C54 TiGe<sub>2</sub>(111) surface (Fddd) by DFT-r2SCAN -> E<sub>vac</sub> − E<sub>F</sub> 4.42 eV
La<sub>6</sub>Ir<sub>2</sub>O(001) surface (P2<sub>1</sub>/c) by DFT-r2SCAN -> E<sub>vac</sub> − E<sub>F</sub> 2.52 eV
Ca2Ir2Ge (Immm), (001) surface by DFT-r2SCAN -> E<sub>vac</sub> − E<sub>F</sub> 2.04 eV
FeCuZn(103) surface (P4/nmm) by DFT-r2SCAN -> E<sub>vac</sub> − E<sub>F</sub> 4.63 eV
YCo<sub>2</sub>B<sub>2</sub>(001) surface (I4/mmm), non-spin-polarized by DFT-r2SCAN -> E<sub>vac</sub> − E<sub>F</sub> 2.17 eV
LaAg<sub>2</sub>Bi<sub>2</sub>(101) surface (P4/nmm) by r2SCAN+rVV10 -> E<sub>vac</sub> − E<sub>F</sub> 3.62 eV
ScMn<sub>6</sub>Ge<sub>6</sub>(10-11) surface (P6/mmm) by DFT-r2SCAN -> E<sub>vac</sub> − E<sub>F</sub> 4.57 eV
Ti<sub>3</sub>Si<sub>2</sub>(111) surface (P4/mbm) by DFT-r2SCAN -> E<sub>vac</sub> − E<sub>F</sub> 4.24 eV
FeCo3Al2 (P-3m1), (10-10) surface by DFT-r2SCAN -> E<sub>vac</sub> − E<sub>F</sub> 4.45 eV
CrB-type HfNi(111) surface, non-spin-polarized by DFT-r2SCAN -> E<sub>vac</sub> − E<sub>F</sub> 4.06 eV
SrLaAu<sub>3</sub>(131) surface (Cmcm) by DFT-r2SCAN -> E<sub>vac</sub> − E<sub>F</sub> 3.00 eV
ZrZn(110) surface (Pm-3m) by DFT-r2SCAN -> E<sub>vac</sub> − E<sub>F</sub> 4.09 eV